Calculated properties

Within HSE06 on r²SCAN geometries, an H atom (neighbours Ga at 1.63 Å (which has 4 O), Ga at 1.81 Å (4 O); nearest O at 2.31 and 2.47 Å) at an O vacancy with one H 2.1 Å away (charge -1; as H on metal; the missing O was bonded to 3 Ga; the metals nearest to the vacant site are Ga at 1.5 Å, Ga at 1.7 Å, Ga at 2.5 Å, Ga at 3.5 Å and Zn at 3.5 Å) in amorphous Ga-Zn oxide (Ga:Zn = 5:1) (remark: such values missed their lab check, which had only other elements; a learned potential made the glass; metals trap two of the electrons) is found to have a C_Q(²H) of 0.074 MHz and a quadrupolar asymmetry of 0.35.

Mo on Si's site in 4H-SiC in P63mc (4H polytype, charge +1, spin 1/2, on the quasi-cubic site of Si, about Cs symmetry, nucleus: Si with 4 C at 1.88 to 1.90 Å, 3.18 Å from the atom with the most spin, mean of 6 alike) was studied in PBEsol on HSE06 geometries (remark: a mean over unlike nuclei or directions; the isotropic part lacks core polarization), where its Si-29 contact hyperfine constant equals -42.6 MHz and its anisotropic part b of the silicon-29 hyperfine interaction (where A∥ = a + 2b) equals -2.79 MHz.